## Ni2MnTi3(PO4)6 in R3
HSE results
theoretical band gap: 2.1 eV

## CaDyCuTe3 in P21/m
HSE results
remark: 4f levels left out
theoretical band gap: 1.0 eV

## CsCu₂ICl₂ in #11
HSE results
theoretical band gap: 3.6 eV

## BaMnSe₃ in #11
r2SCAN+rVV10 results
theoretical band gap: 0.0 eV

## C₃H₁₀CaCl₂N₂O₄ in #2
r2SCAN+rVV10 results
theoretical band gap: 5.5 eV

## K₄CdAs₂ in #166
HSE results
theoretical band gap: 1.3 eV

## CuV₂(PO₄)₃ in #5
HSE results
theoretical band gap: 0.5 eV

## CeAuSi in #187
HSE results
theoretical band gap: 0.0 eV

## AgAuGa₂O₄ in #187
HSE results
theoretical band gap: 0.8 eV

## LiCuMnCl₄ in #74
HSE results
theoretical band gap: 3.8 eV

## MnGeO in #31
r²SCAN results
theoretical band gap: 0.0 eV

## SnIr2S5 in P2/m
HSE results
theoretical band gap: 1.8 eV

## Na3Ca3IO8 in R-3m
r²SCAN results
theoretical band gap: 1.5 eV

## NbAl₂ in #63
r²SCAN results
theoretical band gap: 0.0 eV

## CaBi₃S₆ in #11
HSE results
theoretical band gap: 0.0 eV

## YPd₄AuAl₂ in #139
r²SCAN results
theoretical band gap: 0.0 eV

## AgAuSe in #63
HSE results
theoretical band gap: 1.1 eV

## Nb₄VMn₅ in #123
r²SCAN results
theoretical band gap: 0.0 eV

## Sc₅P₄Se in #87
r²SCAN results
theoretical band gap: 0.0 eV

## La₁₂Ga₆C in #148
r²SCAN results
theoretical band gap: 0.0 eV

## YAc(CN2)3 in R3
HSE results
theoretical band gap: 5.0 eV

## β-Cs₂I₄O₁₁
r²SCAN results
theoretical band gap: 3.5 eV

## Zr3SiC in Cmcm
r²SCAN results
theoretical band gap: 0.0 eV

## Zn₃TeO₆ in #146
HSE results
theoretical band gap: 3.2 eV

## Ag(HF₂)F₂ in #63
r2SCAN+rVV10 results
theoretical band gap: 1.4 eV

## KCe₃Br₈ in #12
HSE results
theoretical band gap: 1.0 eV

## Ga2AsS4 in P4/nnc
HSE results
theoretical band gap: 2.8 eV

## Sr₄PBr₅ in #12
HSE results
theoretical band gap: 2.8 eV

## ordered Rb₁.₅K₀.₅MgSn in #6
r²SCAN results
theoretical band gap: 0.4 eV

## Ba₄LaPt₃O₁₂ in #12
r²SCAN results
theoretical band gap: 0.0 eV

## TiVO₄ in #14
HSE results
theoretical band gap: 2.4 eV

## RbDy(SeO4)2 in P-3
HSE results
remark: 4f levels left out
theoretical band gap: 6.2 eV